initially bare bixbyite In2O3(111), after adsorbing 3.4 HF per nm², 1.78 nm² cell / r2SCAN+rVV10 (remark: a rebuilt layer, which a real surface needn't reach; from a provisional projection) / pre-modification mean ICOHP of the back bonds to In that survive, at surface O that becomes bonded to 1 added H -4.11 eV / mean ICOHP per intact O–In back bond in the modified surface, surface O carrying 1 added H -2.91 eV
InP(110) slab, initially bare, with H surface coverage of 2.7 atoms per square nanometre, surface unit cell of 1.47 nm² / r2SCAN+rVV10 (remark: from a provisional projection) / pre-modification mean ICOHP of the back bonds to In that survive, at surface P that becomes bonded to 1 added H -4.80 eV / mean ICOHP per intact P–In back bond in the modified surface, surface P carrying 1 added H -4.27 eV